Calculated properties

gaseous Si(SiCl3)Cl2, name: dichloro(trichlorosilyl)silicon by G0W0@ωB97X-D3(BJ)//ωB97X-D3(BJ) (remark: not checked against measurements) => ionisation energy of occupied level 13, counted from the highest, degenerate levels grouped 17.0 eV, ionisation energy of occupied level 14, counted from the highest, degenerate levels grouped 18.4 eV, ionisation energy of occupied level 15, counted from the highest, degenerate levels grouped 18.5 eV, ionisation energy of occupied level 16, counted from the highest, degenerate levels grouped 25.6 eV, ionisation energy of occupied level 17, counted from the highest, degenerate levels grouped 26.2 eV, ionisation energy of occupied level 18, counted from the highest, degenerate levels grouped 26.7 eV
C_O in an amorphous-ZrO2 stack between TiN(001) electrodes carrying 5.2×10¹⁴ additional O per cm², 1.0 Å from the outermost electrode layer at interface 1, site with 1 Ti + 2 Zr nearest neighbours, areal density 8.6×10¹³ cm⁻² by r²SCAN (remark: one site in one model; the defect moves or rebonds away from this site; includes another atom's leaving its site) => change in the electrode's Bader electron count caused by the defect 0.21, closest-neighbor bond length of the C atom, to N 1.360 Å, charge state of the C atom by Bader charge partitioning -0.56 e
Q³ α-cristobalite SiO2(101) surface (4.9 SiOH nm⁻²), band of the Si-O stretch of O bonded to Ga and Si (mixed with the Ga-O stretch of O bonded to Ga and Si; one mode per cell) at the reacting site after the step Ga-O-H* + HfCl4 → Ga-O-HfCl3* + HCl (earlier: GaMe3 binds at O-H and loses Me as CH4, then H2O replaces the grafted group's Me with OH, releasing CH4 (twice)), 1.6 nm² surface cell by rev-vdW-DF2 (remark: such values missed their lab check in r2SCAN+rVV10; the product may have lower forms) => harmonic vibrational frequency 1055 1/cm
HBr-covered hexagonal La2O3(0001) (5.8 HBr per nm², starting from the bare surface), removal of one surface atom as LaBr3(g), 1.20 nm² supercell by HSE06//r²SCAN+rVV10 (remark: not checked against measurements; a rebuilt layer, which a real surface needn't reach; an upper bound) => energy cost of removal at the easiest site found, with any ligands abstracted from the surface 4.32 eV
Cl-for-O substitution in amorphous In-Ga oxide with 3 In to every 1 Ga, in place of an O atom that was bonded to two Ga (1.89, 1.98 Å) and two In (2.15, 2.45 Å) by HISS (remark: a learned potential made the glass; not checked against measurements; one site in one model; includes a lasting rearrangement of the glass) => reaction energy ΔE for V_O (charge 0) + ½Cl2 → filled site (charge +1) with EF at the conduction band minimum (negative if favourable) -2.13 eV, reaction energy ΔE for V_O (charge +2) + ½Cl2 → filled site (charge +1) with EF at the conduction band minimum (negative if favourable) -1.13 eV
monoclinic (P21/c) HfO2 with Lu on 6.25% of the cation sites and compensating vacancies on 1.56% of the O sites, clamped to the polar phase's (111) plane at 0% biaxial strain, in its own lowest orientation, one quasi-random Hf30Lu2O63 cell by GGA-PBEsol (remark: not checked against measurements; the monoclinic phase is strongly distorted) => total energy relative to the ferroelectric orthorhombic (Pca2_1) film 38.5 meV per formula unit
amorphous GaZnO_x (Ga/Zn = 2/1), O atom (bonded to 2 Ga and 1 Zn; 2.72 Å from the defect) at interstitial H (charge +1; as a hydroxyl; nearest metals Ga at 2.5 Å, Ga at 2.6 Å, Ga at 2.7 Å, Zn at 2.9 Å and Ga at 2.9 Å) by HSE06 on r²SCAN geometries (remark: such values missed their lab check; a learned potential made the glass; includes a lasting rearrangement of the glass) => ¹⁷O quadrupolar coupling constant C_Q 5.71 MHz
wurtzite GaN in P63mc, B on Ga's site next to Sn on Ga's site, charge +1, C1 symmetry, local vibrational mode: the 2nd highest of 7 by RPBE at r²SCAN's lattice (remark: may lie within the host's longitudinal optical band) => harmonic frequency 756 1/cm
elementary step (CH3)2NNH2* → CH3N(CH2)NH2* + H* on EtCp-covered Mo(110) (2.3 EtCp nm⁻²), supercell area of 1.75 nm² by harmonic transition-state theory on optB88-vdW//rev-vdW-DF2 (remark: the same calculation in rev-vdW-DF2 missed its lab check on clean surfaces' barriers; any barrier to entering the layer is left out; may be too fast, as any rise to the separated fragments isn't counted) => base-10 logarithm of the reaction probability per incident gas molecule at 300 °C, if not blocked by the layer -4.6
reaction [Co(H2O)6]²⁺ + C9H6NO⁻ ⇌ [Co(C9H6NO)(H2O)4]⁺ + 2 H2O in aqueous solution, ligand, in any protonation state: 8-hydroxyquinolinate by PBE0-D3(BJ)/SMD//B3LYP-D4 with no outer waters (remark: the same calculation in ωB97M-V/SMD missed its lab check; the method's mean absolute error on like measurements is 10.0 log units) => common logarithm of the equilibrium binding constant at 25 °C 17.4
abstraction Zn(C2H5)2(g) + O(g) → Zn(CH3CH)(C2H5)(g) + OH(g) by transition-state theory with Eckart tunneling on CCSD(T)//ωB97X-D3(BJ) (remark: this method's rates of abstraction were about tenfold off measurements; in ωB97M-V at 300 °C it's limited by collisions, so only an upper bound; overstated, as the saddle lies below the reactants; the pair may be trapped as a complex; its basis overbinds saddles with such heavy atoms, so the barrier is probably too low) => log₁₀ of the rate coefficient in cm³ molecule⁻¹ s⁻¹ at 100 °C in the high-pressure limit -9.2, log₁₀ of the rate coefficient in cm³ molecule⁻¹ s⁻¹ at 200 °C in the high-pressure limit -9.2, log₁₀ of the rate coefficient in cm³ molecule⁻¹ s⁻¹ at 300 °C in the high-pressure limit -9.1, log₁₀ of the rate coefficient in cm³ molecule⁻¹ s⁻¹ at 400 °C in the high-pressure limit -9.1
4H-SiC in P63mc, C_Si-F_C associate, 4H polytype, charge 0, spin 1/2, on the hexagonal site of Si and the quasi-cubic site of C, about Cs symmetry, nucleus: Si with 4 C at 1.88 to 1.90 Å, 2.64 Å from the atom with the most spin, mean of 2 alike by r²SCAN on HSE06 geometries => net spin within the atom's Voronoi cell 0.034 electrons